Simulation summary

compound  space group  expt.  method  remark  result
BaTh2NpN5  Immm  -  HSE06  -  computed direct band gap 1.53 eV
Li4AgNp3Se8  R-3m  -  r²SCAN  -  atomic volume 23 A^3/atom
CsPCl4  C2/m  -  r²SCAN  -  r2SCAN-calculated gap in the absence of spin-orbit effects 3.70 eV
PdGeTeS2  C2/m  -  r²SCAN+rVV10  -  hole eff. mass (3° from bc-plane normal) 0.43 m_0; hole effective mass along the b axis 1.5 m_0; hole effective mass mh* at 3° from [001] 2.8 m_0
Na5Pr4Ge4O16F  I-4  -  r²SCAN  4f levels left out  energy above the convex hull 3 meV atom⁻¹; mass density 4.92 g cm⁻³
La6CoNiSn2  I4/mmm  -  r²SCAN  -  free-carrier plasma energy without interband screening 2.27 eV; minimum unscreened ħω_p over polarizations 2.04 eV; ħω of the lowest plasmon 11.50 eV; solar absorptance at zero transmittance 46 %; daylight transmittance of a 10 nm film 26 %; width of the photon-energy range with hyperbolic dispersion 0.00 eV
PbHg2O4  C2/m  -  r²SCAN  -  energy spacing of the two uppermost valence bands 0.24 eV
Cs2LiGaF6  P-3m1  -  r²SCAN  -  elastic tensor component C11 48.8 GPa; elastic tensor component C12 22.0 GPa; elastic tensor component C13 9.6 GPa; elastic tensor component C33 83.5 GPa; elastic tensor component C44 7.6 GPa; elastic tensor component C14 1.8 GPa
BaO  P6_3/mmc  BaO (rock salt, Fm-3m): longitudinal speed of sound 4.489 km/s (280 K, adiabatic, Hill average of single-crystal constants, ultrasonic pulse), transverse speed of sound 2.473 km/s (280 K, adiabatic, Hill average of single-crystal constants, ultrasonic pulse), Debye temperature 370 K (calorimetric, from very high temperature heat capacity)  r²SCAN  -  Pugh's ratio B/G 2.40; vl 4.39 km s⁻¹; shear wave velocity 2.27 km s⁻¹; mean acoustic wave velocity 2.54 km s⁻¹; TD 274 K; κL,min 0.65 W m-1 K-1
Ba2ZnSn7  P-4m2  -  r²SCAN  -  Drude plasma frequency 4.61 eV; r.m.s. Fermi speed 8.08 ×10⁵ m/s; λ × ρ0 20.5 ×10⁻¹⁶ Ω m²; smallest principal plasma frequency 1.19 eV; largest principal plasma frequency 5.58 eV; ρλ product along the best axis 14.3 ×10⁻¹⁶ Ω m²
SrLaIn  Pnma  -  r²SCAN  -  In 5p electron count per atom (filled states) 2.8; normalized first moment of the occupied In 5p projected density of states about EF -1.13 eV
Rb3TaS4  Pnma  -  r²SCAN+rVV10  -  computed band gap Eg 3.2 eV